| crystal | case | functional | remark | result |
|---|---|---|---|---|
| the reaction SiH2Cl2* → SiHCl2* + H* on Si-terminated MnP-type RhSi(011) (axes b < a < c) precovered with 8.8 Cl per nm² | 1.58 nm² cell | harmonic transition-state theory on optB88-vdW//rev-vdW-DF2 | the same calculation in rev-vdW-DF2 missed its lab check on clean surfaces' barriers; the layer rearranges into a higher form than its reference, and a lower one may exist; an adsorbed state may be short-lived | log10 of the reverse rate constant in s⁻¹ at 300 °C, per site at unit coverages 3.8 |
| RhCl(CO)$_2$(a) + AlH$_3$(a) → AlH$_3$Cl(a) + Rh(CO)$_2$(a) on a Rh(111) surface | - | harmonic transition-state theory on rev-vdW-DF2 | this method missed its lab check on barriers; a ligand is bound by another atom than usual | log10 of the reverse rate constant in s⁻¹ at 300 °C, per site at unit coverages 0.0 |
| the reaction Mo((CH3)3CN)2Cl* + Al(CH3)3Cl* → Mo((CH3)3CN)2(CH3)Cl* + Al(CH3)2Cl* on Mo(110) | - | harmonic transition-state theory on rev-vdW-DF2 | this method missed its lab check on barriers; a ligand is bound by another atom than usual; the path may rise further; only an estimate, as no saddle converged; further bonds break past the saddle | log10 of the reverse rate constant in s⁻¹ at 300 °C, per site at unit coverages 0.0 |
| cleavage of SiH$_3$Cl* into SiH$_3$* + Cl* on a Mo$_3$Si(110) slab terminated by Si and pre-covered by 3.7 N(CH$_3$)$_2$ per nm² | supercell area of 1.35 nm² | harmonic transition-state theory on rev-vdW-DF2 | this method missed its lab check on clean surfaces' barriers; the layer rearranges into a higher form than its reference, and a lower one may exist; the search may have missed a lower arrangement of the layer | log10 of the reverse rate constant in s⁻¹ at 300 °C, per site at unit coverages 11.0; log10 of the reactive sticking probability at 300 °C, assuming no blocking by the layer 0.0 |
| the reaction Si2H6* → SiH3SiH2* + H* on Si-terminated tetragonal WSi2(112) precovered with 8.0 Cl per nm² | 1.24 nm² cell | harmonic transition-state theory on optB88-vdW//rev-vdW-DF2 | the same calculation in rev-vdW-DF2 missed its lab check on clean surfaces' barriers; the surface itself rearranges; the layer rearranges into a lower form than its reference; the layer rearranges into a higher form than its reference, and a lower one may exist; the layer has a lower arrangement that the search missed; the saddle has no imaginary mode on a rigid slab; may include a further rebuilding of the surface | log10 of the reverse rate constant in s⁻¹ at 300 °C, per site at unit coverages 9.8 |
| the reaction Si3H8* → SiH3SiHSiH3* + H* on Ni/Si-terminated NiSi(010) (axes b < a < c) | - | harmonic transition-state theory on rev-vdW-DF2 | this method missed its lab check on barriers; the surface itself rearranges; an adsorbate has partly split; further bonds break past the saddle | log10 of the reverse rate constant in s⁻¹ at 300 °C, per site at unit coverages 4.2 |
| Ta(NH)I$_4$* dissociation to Ta(NH)I$_3$* + I* over ε-TaN(10$\bar{1}$1) with N termination | - | harmonic transition-state theory on r²SCAN+rVV10//rev-vdW-DF2 | the same calculation in rev-vdW-DF2 missed its lab check on barriers; a pose with a barely broken bond is lower | log10 of the reverse rate constant in s⁻¹ at 300 °C, per site at unit coverages 8.5 |
| the reaction HI* + F* → HF* + I* on Ru(0001) precovered with 11.8 F per nm² | 1.02 nm² cell | harmonic transition-state theory on optB88-vdW//rev-vdW-DF2 | the same calculation in rev-vdW-DF2 missed its lab check on clean surfaces' barriers; an adsorbed state may be short-lived; the barrier may be far too high, as the top wasn't joined to the reactant; a lower path, on which other bonds change too, may exist; no saddle, as the path falls straight to the products | log10 of the reverse rate constant in s⁻¹ at 300 °C, per site at unit coverages -6.0 |
| reaction Al(acac)I2* → AlI2* + acac* on Al/Cu-terminated θ-CuAl2(101) | acac: acetylacetonate | harmonic transition-state theory on RPBE//rev-vdW-DF2 | the path may rise further; a lower minimum than the products' lies just after the saddle; only an estimate, as no saddle converged | log10 of the reverse rate constant in s⁻¹ at 300 °C, per site at unit coverages 6.6 |
| AlI$_2$* + NiCl$_2$* -> AlClI$_2$* + NiCl* on Al-terminated NiAl (100) | - | harmonic transition-state theory on rev-vdW-DF2 | this method missed its lab check on barriers; a lower minimum than the products' lies just after the saddle | log10 of the reverse rate constant in s⁻¹ at 300 °C, per site at unit coverages 8.9 |
| SiH(CH$_3$)$_3$* → SiH(CH$_3$)$_2$* + CH$_3$* on Cu(111) | - | harmonic transition-state theory on RPBE//rev-vdW-DF2 | a lower path, on which other bonds change too, may exist; only an estimate, as no saddle converged | log10 of the reverse rate constant in s⁻¹ at 300 °C, per site at unit coverages 5.9; reactive sticking coefficient at 300 °C (log10) -20.4 |
| surface reaction PtF$_6$* + Si* ⟶ PtF$_5$* + SiF* on the Pt(111) slab | - | harmonic transition-state theory on r²SCAN+rVV10//rev-vdW-DF2 | the same calculation in rev-vdW-DF2 missed its lab check on barriers; the saddle is only one stage's, and another may be higher; DFT didn't follow the whole path | log10 of the reverse rate constant in s⁻¹ at 300 °C, per site at unit coverages -13.5 |
| dissociation of CoH(PF$_3$)$_4$* into Co(PF$_3$)$_4$* and H* on the Si-terminated CoSi$_2$(111) surface precovered with 6.1 Si atoms/nm² | supercell area of 1.49 nm² | harmonic transition-state theory on r²SCAN+rVV10//rev-vdW-DF2 | the same calculation in rev-vdW-DF2 missed its lab check on clean surfaces' barriers; the surface itself rearranges; the barrier may be too low, as DFT didn't follow the whole path | log10 of the reverse rate constant in s⁻¹ at 300 °C, per site at unit coverages -4.5 |
| dissociation of adsorbed Si$_3$H$_8$ into SiH$_3$SiHSiH$_3$* and H* on Si-terminated Mo$_5$Si$_3$(110) | - | harmonic transition-state theory on rev-vdW-DF2 | this method missed its lab check on barriers; it probably has a faster way to split; a reactant or product has no intact minimum | log10 of the reverse rate constant in s⁻¹ at 300 °C, per site at unit coverages 1.7 |
| reaction H2* + Cl* → HCl* + H* on Al-terminated RuAl(100) precovered with 5.6 Cl per nm² | supercell area of 1.07 nm² | harmonic transition-state theory on r²SCAN+rVV10//rev-vdW-DF2 | the same calculation in rev-vdW-DF2 missed its lab check on clean surfaces' barriers; an adsorbed state may be short-lived; the search may have missed a lower arrangement of the layer | log10 of the reverse rate constant in s⁻¹ at 300 °C, per site at unit coverages 6.0 |
| the reaction O3* → O2* + O* on Ir(111) precovered with 2.9 PF3 per nm² | 1.03 nm² cell | harmonic transition-state theory on optB88-vdW//rev-vdW-DF2 | the same calculation in rev-vdW-DF2 missed its lab check on clean surfaces' barriers; no saddle, as the path falls straight to the products | log10 of the reverse rate constant in s⁻¹ at 300 °C, per site at unit coverages -4.7; log10 of the reactive sticking probability at 300 °C, assuming no blocking by the layer 0.0 |